Sr(SCN)2 (C2/c, No. 15), antisite N on the S sublattice (N_S), in equilibrium with the host's decomposition products
functional: r2SCAN with HSE06 band edges
formation energy with Fermi level in mid gap: 1.14 eV

ZnGaON (Pca21), Mg on Ga's site
functional: r2SCAN with HSE06 band edges
remark: further charges may be stable
transition level above valence band (0/-1): 0.81 eV
transition level below conduction band (0/-1): 1.87 eV